Computed values

Calculations on B trapped at a vacancy of Al in Al3Sc in Pm-3m with RPBE on rescaled r2SCAN geometries (remark: not checked against measurements) yield a log10 of the vacancy concentration per host atom required to trap 50% of the B at 100 °C of -9.7, a log10 of the vacancy concentration per host atom required to trap 50% of the B at 400 °C of -6.1 and a log10 of the vacancy concentration per host atom required to trap 50% of the B at 800 °C of -4.4.